{"formula": "CuAlSTe", "sg": "P1, triclinic", "xc": "DFT (r2SCAN)", "remark": "doubtful", "directional harmonic mean hole mass ⟨1/mh*⟩⁻¹ [m₀]": 0.668}
{"formula": "CaV2O6", "sg": "C2/m, monoclinic", "xc": "DFT (LDA)", "directional harmonic mean hole mass ⟨1/mh*⟩⁻¹ [m₀]": 2.986}
{"formula": "Cd5OTe4", "sg": "I-4m2, tetragonal", "case": "-3.6% uniaxial strain along [001], other dimensions held", "xc": "DFT-PBEsol", "directional harmonic mean hole mass ⟨1/mh*⟩⁻¹ [m₀]": 0.656, "E(ε) − E(0) [meV/atom]": 6.665, "stress along the uniaxial loading direction (positive for tension) [GPa]": -2.042}
{"formula": "SnGeBi4Te8", "sg": "Cm, monoclinic", "case": "+1.5% uniaxial strain along [010]", "xc": "rev-vdW-DF2", "remark": "doubtful: the gap is so narrow that the bands may be inverted", "directional harmonic mean hole mass ⟨1/mh*⟩⁻¹ [m₀]": 0.259}
{"formula": "ThTeF2", "sg": "Pmmn, orthorhombic", "xc": "hybrid DFT (HSE06)", "remark": "doubtful", "directional harmonic mean hole mass ⟨1/mh*⟩⁻¹ [m₀]": 0.489}
{"formula": "ZrPtS4", "sg": "P2/m, monoclinic", "case": "+2% biaxial strain in the (100) plane", "xc": "GLLB-SC", "directional harmonic mean hole mass ⟨1/mh*⟩⁻¹ [m₀]": 0.719}
{"formula": "Mn2P2O7", "sg": "P21/c, monoclinic", "xc": "SCAN", "directional harmonic mean hole mass ⟨1/mh*⟩⁻¹ [m₀]": 1.610, "maximum local spin moment [μB]": 4.590}
{"formula": "bromoform (CHBr3)", "sg": "P63, hexagonal", "case": "at 2 GPa", "xc": "HSE06+D3", "remark": "doubtful", "directional harmonic mean hole mass ⟨1/mh*⟩⁻¹ [m₀]": 1.088}